First-principles data

RPBE on rescaled rev-vdW-DF2 geometries gives a layer of atomic F on the Mo/Si-terminated tetragonal MoSi2(110) surface (5.6 at./nm² of F) (remark: the same calculation in rev-vdW-DF2 missed its lab check on pure metals) an E_ads per F atom vs. gas-phase HF − ½ H2, negative when exothermic of -0.78 eV.
RPBE on rescaled rev-vdW-DF2 geometries gives a layer of atomic F on the Al-terminated RuAl(100) surface (5.6 F atoms/nm²) (remark: the same calculation in rev-vdW-DF2 missed its lab check on pure metals; has an imaginary mode, so a lower structure may lie near) an E_ads per F atom vs. gas-phase HF − ½ H2, negative when exothermic of -1.69 eV.
rev-vdW-DF2 predicts that a layer of F adatoms on Si/Ti-terminated TiSi(210) (axes b < c < a, 5.1 F atoms/nm²) (remark: this method missed its lab check on pure metals) has an E_ads per F atom vs. gas-phase HF − ½ H2, negative when exothermic of -1.28 eV.
rev-vdW-DF2 gives a layer of atomic F on the N-terminated ε-TaN(10-11) surface (9.5 at./nm² of F) (remark: this method missed its lab check on pure metals) an E_ads per F atom vs. gas-phase HF − ½ H2, negative when exothermic of -1.86 eV.
RPBE on rescaled rev-vdW-DF2 geometries gives a layer of atomic F on the stepped Mo(321) surface (10.8 F atoms/nm²) (remark: the same calculation in rev-vdW-DF2 missed its lab check on pure metals) an E_ads per F atom vs. gas-phase HF − ½ H2, negative when exothermic of -1.27 eV.